Simulation summary

r2SCAN meta-GGA predicts that Ba on the Si site in 3C-carborundum (charge +2, 4 unpaired electrons) has an on-site force constant of Ba (in any direction) of 13.7 eV/Å².